First-principles data

At the r2SCAN level, substitutional O at the C site near the interface between SiO2 and the polar faces of 4H-SiC (a-SiO2/4H-SiC(000-1) C-face, interface 2, 0.1 Å into the a-SiO2, site bonded to 4 Si) (remark: one site in one model; shallow levels aren't counted) shows a thermodynamically stable charge state with EF at the 4H-SiC valence band maximum of 2 e and a q at EF = E_CBM (4H-SiC) of 0.00 e. According to HISS, an interstitial C atom close to the interface between Al2O3 and 4H-SiC(0001) (4.0 Å into the amorphous Al2O3 from interface 2, the C face, (000-1), of 4H-SiC against Al2O3, bonded to 1 Al + 2 O at charge +2, bonded to 5 Al at charge -4) (remark: one site in one model; shallow levels aren't counted; includes a wider rearrangement of the stack; the defect moves or rebonds away from this site; its depth differs with its charge) has a thermodynamically stable charge state with EF at the 4H-SiC valence band maximum of 2 e and a q at EF = E_CBM (4H-SiC) of -4 e.